Computed values

FeMnPt6 in Fm-3m by DFT (r2SCAN) (remark: doubtful) → density of electronic states g(E) within roughly 0.2 eV on either side of the Fermi level 0.679 states/eV per atom